crystal	symmetry	theory	remark	θ$_{D}$ from the mean sound velocity [K]
Ta$_{5}$Mo intermetallic	C2/m, No. 12	PBEsol	-	268.9
AlGa$_{4}$P$_{3}$Sb$_{2}$	Cm, No. 8	PET-OMat-S (machine-learned potential)	-	339.0
YNbN2O	Ima2	r2SCAN	-	529.7
scandium tungsten nitride (ScWN$_{3}$)	P2$_{1}$/m, No. 11	PBEsol	-	410.2
copper niobium oxide (Cu$_{3}$Nb$_{2}$O$_{8}$)	P-1, No. 2	HSE06	not the ground state	467.3
ordered Hf$_{0.5}$Ti$_{0.5}$O$_{2}$	I4$_{1}$md, No. 109	PBE0	-	581.0
IrPd intermetallic	Fddd, No. 70	r2SCAN	-	364.8
Cd$_{4}$Sr$_{3}$BaSb$_{4}$Br$_{4}$	Pm, No. 6	PET-MAD-S 1.6 (machine-learned potential)	-	166.2